formula, space group, theory, average volume per atom [A^3/atom]
Ag6Zn4Al, Cmcm, DFT (r2SCAN), 16.1